First-principles data

* Co2AsSb (space group Cm), (010) facet, 5.5 Å thick layer: r2SCAN meta-GGA density of states within about 0.2 eV of the Fermi level 1.016 states/eV per atom
* elemental gallium-I, (010) facet, 15.5 Å thick layer: DFT (PBE) (remark: doubtful) density of states within about 0.2 eV of the Fermi level 0.502 states/eV per atom
* NbWMo2 (space group Cmm2), (010) facet, 4.5 Å thick layer: r2SCAN meta-GGA density of states within about 0.2 eV of the Fermi level 0.922 states/eV per atom
* Zr4C3N (space group R-3m), (11-20) facet, 8.3 Å thick layer: DFT-LDA density of states within about 0.2 eV of the Fermi level 0.303 states/eV per atom
* MgIn3 (space group Pm-3m), (111) facet, 10.7 Å thick layer: PBEsol+D3(BJ) (remark: doubtful) density of states within about 0.2 eV of the Fermi level 0.344 states/eV per atom
* WP (space group P-6m2): DFT-LDA density of states within about 0.2 eV of the Fermi level 0.379 states/eV per atom, mean Fermi velocity 6.867 10⁵ m/s
* TiMoC2 (space group R-3m), (11-20) facet, 4.5 Å thick layer: DFT-LDA density of states within about 0.2 eV of the Fermi level 0.444 states/eV per atom
* PdAu, (11-20) film, about 7 Å thick ({110} on the underlying cubic axes): DFT (PBEsol) (remark: doubtful) density of states within about 0.2 eV of the Fermi level 0.777 states/eV per atom
* Fe3Ni2 (space group Immm), (001) facet, 13.3 Å thick layer: vdW-DF-cx density of states within about 0.2 eV of the Fermi level 0.936 states/eV per atom, spin polarisation near the Fermi level -57.73 %, largest spin moment on one atom 2.614 μB
* NiTeSe (space group P3m1), (11-20) facet, 5.6 Å thick layer: r2SCAN meta-GGA density of states within about 0.2 eV of the Fermi level 0.725 states/eV per atom
* CoCu (space group C2/m): DFT (PBEsol) density of states within about 0.2 eV of the Fermi level 0.840 states/eV per atom, mean Fermi velocity 3.017 10⁵ m/s, spin polarisation near the Fermi level -60.61 %, largest spin moment on one atom 1.531 μB
* FeCoNi2 (space group Pmm2), (110) facet, 6.1 Å thick layer: DFT (PBE) density of states within about 0.2 eV of the Fermi level 1.096 states/eV per atom, spin polarisation near the Fermi level -77.11 %, largest spin moment on one atom 2.870 μB
* β-nickel monoaluminide, (110) facet, 12.3 Å thick layer: DFT (PBE) density of states within about 0.2 eV of the Fermi level 0.490 states/eV per atom
* MnFePdNi (space group Pmm2), (110) surface, 8.5 Å film: DFT-LDA density of states within about 0.2 eV of the Fermi level 0.888 states/eV per atom, spin polarisation near the Fermi level -54.78 %, largest spin moment on one atom 3.794 μB
* CuAu-type NaBi, (110) facet, 19.2 Å thick layer: r2SCAN+D4 density of states within about 0.2 eV of the Fermi level 0.430 states/eV per atom
* PtPdGeSi (space group Pmn2_1), (100) facet, 5.4 Å thick layer: PBE+SOC density of states within about 0.2 eV of the Fermi level 0.491 states/eV per atom
* W2GeSi3 (space group Amm2), (010) facet, 6.9 Å thick layer: PW91 density of states within about 0.2 eV of the Fermi level 0.688 states/eV per atom
* Hf2Pd (space group I4/mmm), (110) facet, 4.6 Å thick layer: r2SCAN meta-GGA density of states within about 0.2 eV of the Fermi level 1.070 states/eV per atom
* Ni3Sn4 (space group C2/m), (110) surface, 11.6 Å film: optB88-vdW density of states within about 0.2 eV of the Fermi level 0.645 states/eV per atom
* LaPd2In (space group P6_3/mmc), (10-10) facet, 12.0 Å thick layer: r2SCAN meta-GGA density of states within about 0.2 eV of the Fermi level 0.594 states/eV per atom
* B1 carborundum, (001) facet, 16.2 Å thick layer: PW91 density of states within about 0.2 eV of the Fermi level 0.218 states/eV per atom
* TaNbB2 (space group Amm2), (010) facet, 9.8 Å thick layer: DFT-LDA density of states within about 0.2 eV of the Fermi level 0.502 states/eV per atom
* Pt2GeSi (space group P21/m), (010) surface, 5.5 Å film: DFT (PBE) density of states within about 0.2 eV of the Fermi level 0.470 states/eV per atom
* PtSn4 (space group Ccce), (001) facet, 9.6 Å thick layer: r2SCAN meta-GGA density of states within about 0.2 eV of the Fermi level 0.505 states/eV per atom